{"formula": "zinc telluride", "sg": "#216", "case": "neutral Zn vacancy (V(Zn)), 32-atom cell, Zn-rich", "xc": "revPBE", "remark": "doubtful: it includes the strain energy of another functional's geometry", "defect formation energy [eV]": 2.03}
{"formula": "Li2NbSbO6", "sg": "#148", "case": "neutral Sb vacancy (V(Sb)), 40-atom cell, from the pure elements", "xc": "vdW-DF2", "remark": "doubtful: it includes the strain energy of another functional's geometry", "defect formation energy [eV]": 8.72}